According to detailed balance with unit sticking on RPBE//rev-vdW-DF2, the CH3CH2I/Mo(110) adsorption system (remark: the same calculation in rev-vdW-DF2 missed its lab check on binding energies) has a log10 of the rate constant for desorption in s⁻¹ at 200 °C of 10.7, a log10 of the rate constant for desorption in s⁻¹ at 300 °C of 11.6 and a log10 of the rate constant for desorption in s⁻¹ at 400 °C of 12.2. According to detailed balance with unit sticking on rev-vdW-DF2, the SiH3N(CH3)2 adsorbate on the Ni/Si-terminated NiSi(111) facet (remark: this method missed its lab check on binding energies; some starts fell apart, so it may be short-lived) has a log10 of the rate constant for desorption in s⁻¹ at 200 °C of 6.2, a log10 of the rate constant for desorption in s⁻¹ at 300 °C of 8.2 and a log10 of the rate constant for desorption in s⁻¹ at 400 °C of 9.6. At the detailed balance with unit sticking on RPBE//rev-vdW-DF2 level, the Al(CH3)2F/Rh(111) adsorption system (remark: the same calculation in rev-vdW-DF2 missed its lab check on binding energies; some starts fell apart, so it may be short-lived) shows a log10 of the rate constant for desorption in s⁻¹ at 200 °C of 10.6, a log10 of the rate constant for desorption in s⁻¹ at 300 °C of 11.8 and a log10 of the rate constant for desorption in s⁻¹ at 400 °C of 12.6. According to detailed balance with unit sticking on r2SCAN+rVV10//rev-vdW-DF2, CH3CH(CH3)NCHCHNC(CH2)CH3 on Ni-terminated delta-Ni2Si(100) (axes b < a < c) (remark: the same calculation in rev-vdW-DF2 missed its lab check on binding energies) has a log10 of the rate constant for desorption in s⁻¹ at 200 °C of -16.2, a log10 of the rate constant for desorption in s⁻¹ at 300 °C of -9.6 and a log10 of the rate constant for desorption in s⁻¹ at 400 °C of -5.1. According to detailed balance with unit sticking on r2SCAN+rVV10//rev-vdW-DF2, the CH3CCH/Ru(10-15) adsorption system (remark: the same calculation in rev-vdW-DF2 missed its lab check on binding energies) has a log10 of the rate constant for desorption in s⁻¹ at 200 °C of -20.7, a log10 of the rate constant for desorption in s⁻¹ at 300 °C of -14.2 and a log10 of the rate constant for desorption in s⁻¹ at 400 °C of -9.6. According to detailed balance with unit sticking on RPBE//rev-vdW-DF2, HCHO on Si-terminated RhSi(011) (MnP prototype, axes b < a < c) (remark: the same calculation in rev-vdW-DF2 missed its lab check on binding energies) has a log10 of the rate constant for desorption in s⁻¹ at 200 °C of 8.0, a log10 of the rate constant for desorption in s⁻¹ at 300 °C of 9.5 and a log10 of the rate constant for desorption in s⁻¹ at 400 °C of 10.6. According to detailed balance with unit sticking on r2SCAN+rVV10//rev-vdW-DF2, HMe-amd adsorbed on Al-terminated θ-CuAl2(001) (HMe-amd: N,N'-dimethylacetamidine) (remark: the same calculation in rev-vdW-DF2 missed its lab check on binding energies) has a log10 of the rate constant for desorption in s⁻¹ at 200 °C of -4.1, a log10 of the rate constant for desorption in s⁻¹ at 300 °C of 0.1 and a log10 of the rate constant for desorption in s⁻¹ at 400 °C of 3.0. At the detailed balance with unit sticking on optB88-vdW//rev-vdW-DF2 level, the CH3C(CH2)NH2 adsorbate on the Al/Ni-terminated NiAl(110) facet (remark: the same calculation in rev-vdW-DF2 missed its lab check on binding energies) shows a log10 of the rate constant for desorption in s⁻¹ at 200 °C of 7.3, a log10 of the rate constant for desorption in s⁻¹ at 300 °C of 8.9 and a log10 of the rate constant for desorption in s⁻¹ at 400 °C of 10.0. At the detailed balance with unit sticking on r2SCAN+rVV10//rev-vdW-DF2 level, H2 adsorbed on Mo/Si-terminated tetragonal MoSi2(110) (remark: the same calculation in rev-vdW-DF2 missed its lab check on binding energies) shows a log10 of the rate constant for desorption in s⁻¹ at 200 °C of 7.7, a log10 of the rate constant for desorption in s⁻¹ at 300 °C of 8.9 and a log10 of the rate constant for desorption in s⁻¹ at 400 °C of 9.7. According to detailed balance with unit sticking on optB88-vdW//rev-vdW-DF2, Si2Cl6/C49-TiSi2(021) (Si-terminated, a < c < b) (remark: the same calculation in rev-vdW-DF2 missed its lab check on binding energies) has a log10 of the rate constant for desorption in s⁻¹ at 200 °C of 10.9, a log10 of the rate constant for desorption in s⁻¹ at 300 °C of 11.9 and a log10 of the rate constant for desorption in s⁻¹ at 400 °C of 12.5. At the detailed balance with unit sticking on rev-vdW-DF2 level, the BCl3/W(110) adsorption system (remark: this method missed its lab check on binding energies) shows a log10 of the rate constant for desorption in s⁻¹ at 200 °C of -5.0, a log10 of the rate constant for desorption in s⁻¹ at 300 °C of -1.3 and a log10 of the rate constant for desorption in s⁻¹ at 400 °C of 1.3. At the detailed balance with unit sticking on r2SCAN+rVV10//rev-vdW-DF2 level, NH3 adsorbed on Al/Rh-terminated RhAl(110) (remark: the same calculation in rev-vdW-DF2 missed its lab check on binding energies) shows a log10 of the rate constant for desorption in s⁻¹ at 200 °C of 5.5, a log10 of the rate constant for desorption in s⁻¹ at 300 °C of 7.2 and a log10 of the rate constant for desorption in s⁻¹ at 400 °C of 8.3.